First-principles data

r²SCAN gives Ho3OsO7 (C2221) (remark: 4f levels left out) a theoretical energy band gap of 1.11 eV.
r²SCAN predicts that CdZn3Mn4S8 (P1) has a theoretical energy band gap of 2.66 eV.
r2SCAN+rVV10 predicts that monoclinic Cd3Ag2SiSe6 (Cc) has a theoretical energy band gap of 0.79 eV.
r²SCAN gives orthorhombic SiSeS (I2_12_12_1) a theoretical energy band gap of 2.95 eV.